Simulation summary

At the r2SCAN on r2SCAN+rVV10 geometries level, an S atom (in F3S; bonded to 3 F, and to O of the surface) of reacted SF4 (split into F3S (on O) and F (on Al)) on clean α-Al$_{2}$O$_{3}$(0001) (coverage 0.73 per nm²) (remark: other products may be lower; less sure, as electrons probably drifted into a level that the hole pulls down) shows a q$_{Bader}$(S) with the core hole (hole charge included) of 2.11 e and a ΔN$_{Bader}$ of the adsorbate (core-hole state minus ground state, overestimates charge transfer) of 0.53.
According to r2SCAN, C on S's site next to Re on Mo's site in 2H-MoS2 [P63/mmc] (2H polytype, at the measured lattice, charge -1) has an average Bader charge of 2 S atoms 4.0 Å from the defect center of -0.65 e, a net atomic charge from Bader analysis for one Mo atom 4.1 Å from the center of the defect of 1.25 e and an average Bader charge of 2 S atoms 4.4 Å from the defect center of -0.66 e.
According to r2SCAN on r2SCAN+rVV10 geometries, an S atom (in F3S, which has no bond to the surface; bonded to 3 F) of reacted SF6 (split into F3S (with no bond to the surface) and 3 × F (on Cu)) on clean (100) surface of copper (coverage 0.99 per nm²) (remark: other products may be lower; a charge-transfer final state, so the main line may lie higher) has a q$_{Bader}$(S) with the core hole (hole charge included) of 1.93 e and a ΔN$_{Bader}$ of the adsorbate (core-hole state minus ground state, overestimates charge transfer) of 0.98.
At the r2SCAN on r2SCAN+rVV10 geometries level, an S atom (bonded to C, and to Ti of the surface) of intact adsorbed COS on pristine TiN(100) (coverage 0.86 per nm²) shows an initial-state Bader charge of S (no core hole) of -0.27 e, a q$_{Bader}$(S) with the core hole (hole charge included) of -0.27 e and a ΔN$_{Bader}$ of the adsorbate (core-hole state minus ground state, overestimates charge transfer) of 0.75.